Calculated properties

formula & symmetry & theory & result \\
\hline
GdK3Br3Cl3 & R3, no. 146 & r2SCAN+rVV10 & mean atomic volume 34.5 Å3/atom \\
NaRaYB2O6 & R-3, no. 148 & r2SCAN & in-plane (ab) electron effective mass 0.53 m_e; electron effective mass along c 0.41 m_e \\
ZnAuSr2 & Amm2, no. 38 & r2SCAN & shear modulus 13.4 GPa; modulus of elasticity in tension 35.4 GPa; lateral contraction ratio ν 0.32; density ρ 5.99 g cm⁻³; K 32.9 GPa; universal elastic anisotropy index 0.27 \\
IrRu2V5 & I4/mmm, no. 139 & r2SCAN & spontaneous magnetization 0.16 T; spin polarization at the Fermi level 68 % \\
OsGd3O7 & Amm2, no. 38 & r2SCAN & average partial charge on gadolinium by Bader partitioning 2.17 e; average partial charge on osmium by Bader partitioning 2.36 e; average partial charge on oxygen by Bader partitioning -1.27 e \\
Na2TeF6 & P-31m, no. 162 & r2SCAN shifted to the HSE06 gap & long-wavelength index of refraction 1.59; electronic dielectric constant 2.53; n at 589 nm 1.62; birefringence in the long-wavelength limit 0.006; birefringence at 589 nm 0.005; Abbe number 29 \\
Cu8K3Te2S4 & C2/m, no. 12 & r2SCAN & zz component of the Te electric-field-gradient tensor in its principal axis system -12.2 ×10²¹ V/m²; electric field gradient asymmetry η at the tellurium nucleus 0.45 \\
orthorhombic GeS & - & r2SCAN+rVV10 & elastic stiffness C44 42.5 GPa; elastic stiffness C55 19.2 GPa; elastic stiffness C66 24.6 GPa \\
FeYC2 & Amm2, no. 38 & r2SCAN & mean atomic volume 12.4 Å3/atom \\
Ga3AuZr2 & Cm, no. 8 & r2SCAN & mean atoms-in-molecules (AIM) basin volume for Zr 15.6 Å³; mean atoms-in-molecules (AIM) basin volume for Au 23.5 Å³; mean atoms-in-molecules (AIM) basin volume for Ga 17.5 Å³ \\
Ge3Si13 & P1 & r2SCAN & valence-band hole effective mass at an angle of 17° to the reciprocal axis a* 0.30 m_e; effective mass of holes at 15° to the b-axis 0.33 m_e; hole eff. mass (16° from c) 0.36 m_e \\
WTi2Ge6 & C222, no. 21 & r2SCAN & average interband ε₂ between 800 and 2500 nm 30 \\
Au3InSn2 & I4/mmm & r2SCAN & unscreened intraband plasma energy 9.15 eV; lowest plasmon frequency 10.20 eV; −ε1/ε2 at 633 nm 1.5; solar absorptance of an opaque sample 14 %; fraction of daylight transmitted by a 10-nm-thick film 17 %; hyperbolic spectral bandwidth Δ(ħω) 0.00 eV \\
SnGaAg & P4/nmm, no. 129 & r2SCAN & density of states at the Fermi level with spin-orbit coupling 0.36 per eV per atom \\
BaY2O4 & Cmcm & r2SCAN & me*[100] 0.40 m_e; electron m* (∥ b) 0.67 m_e; electron effective mass along c 1.1 m_e \\
Ba12RhPt5 & C2/m & r2SCAN+rVV10 & elastic stiffness C44 3.5 GPa; elastic stiffness C55 3.4 GPa; elastic stiffness C66 12.0 GPa; elastic stiffness C15 2.1 GPa; elastic stiffness C25 -2.2 GPa; elastic stiffness C35 0.1 GPa \\
In3Pt2Ti3 & P-62m, no. 189 & r2SCAN & color coordinate L* 79; a* 0.00; CIELAB b* (+ yellow, − blue) 6; C* value in CIELAB color space 6 \\
ZnRh3La2Ge4 & P-4m2, no. 115 & r2SCAN & average partial charge on lanthanum by Bader partitioning 1.58 e; average partial charge on rhodium by Bader partitioning -0.89 e; average partial charge on zinc by Bader partitioning 0.13 e; average partial charge on germanium by Bader partitioning -0.16 e \\
PuVF6 & P-1 & r2SCAN+U & DOS effective mass md* of the conduction band 12 m_e; effective DOS Nc (T = 300 K) 1e+21 per cm³; separation between the lowest conduction band and the next one of the same spin 0.50 eV; energy separation to the opposite-spin conduction band minimum 1.31 eV; effective hole mass for density of states calculations 16 m_e; VB effective density of states at 300 K 1.6e+21 per cm³ \\
La2HfO5 & Pnma & r2SCAN & electron effective mass along c 0.57 m_e; electron m* (∥ b) 0.64 m_e; me*[100] 0.67 m_e \\
Rb2GeBr5Cl & I4mm, no. 107 & r2SCAN+SOC & SO split-off energy 0.30 eV; spin splitting ΔEVB 0.00 meV; CB spin splitting 0.00 meV; coefficient α of the linear-in-k spin splitting in the conduction band 0.08 eV Å \\
La5Si2C2 & Pbam, no. 55 & r2SCAN & ρλ along the worst axis 170 ×10⁻¹⁶ Ω m² \\
La2W2O9 & P-1 & GW (G0W0 from r2SCAN) & computed band gap 4.93 eV \\
ZnIr2Sc & P4/mmm, no. 123 & r2SCAN & average partial charge on scandium by Bader partitioning 1.61 e; average partial charge on iridium by Bader partitioning -1.00 e; average partial charge on zinc by Bader partitioning 0.39 e \\